Calculated properties

- Fm-3m SrCl2(110) on I-42d ZnCN2(110): r2SCAN+rVV10 with HSE06 band edges band offset VBM(SrCl2) − VBM(ZnCN2) -1.23 eV, band offset CBM(SrCl2) − CBM(ZnCN2) 0.499 eV
- Cu3Al(001) on top of ZnSiAs2(110): r2SCAN+rVV10 shortest interatomic distance across the interface 2.26 Å, dipole potential step across the interface 0.202 eV
- IrSi/SiGe(110) stack: r2SCAN with HSE06 band edges electron Schottky barrier 0.784 eV, hole Schottky barrier 0.250 eV
- SrCl2(110) on top of BaSiF6(10-10): r2SCAN+rVV10 ideal work of separation 0.369 J/m2, shortest interatomic distance across the interface 2.61 Å, dipole potential step across the interface 0.798 eV
- Au(110) on top of CuAlTe2(110): r2SCAN+rVV10 (remark: this method failed a lab check: work of separation) ideal work of separation 1.24 J/m2
- WN(10-12) contact to Cu3TaSe4(100): r2SCAN+rVV10 with HSE06 band edges (remark: this method failed a lab check: a barrier's change between two metals on one substrate) electron Schottky barrier 1.34 eV, hole Schottky barrier 1.06 eV
- DyH2(111) on top of AlN(0001)A, fit 2: r2SCAN+rVV10 (remark: this method failed a lab check: work of separation) ideal work of separation 2.38 J/m2
- Sr-terminated orthorhombic perovskite-type SrHfO3(010)/Hf(0001) interface: r2SCAN+rVV10 with HSE06 band edges electron Schottky barrier 1.21 eV
- BeO(11-20) on top of RbCaF3(100): r2SCAN+rVV10 ideal work of separation 1.12 J/m2, shortest interatomic distance across the interface 1.69 Å, dipole potential step across the interface 2.92 eV
- TiAl3(112) on top of CaF2(110): r2SCAN+rVV10 (remark: this method failed a lab check: work of separation) ideal work of separation 0.628 J/m2
- K(100) contact to rhombohedral Al2O3(11-23): r2SCAN+rVV10 with HSE06 band edges (remark: this method failed a lab check: a barrier's change between two metals on one substrate) electron Schottky barrier 4.17 eV, hole Schottky barrier 4.03 eV
- P42/mnm IrO2(100) on I-42d SiO2(101): r2SCAN+rVV10 shortest interatomic distance across the interface 1.63 Å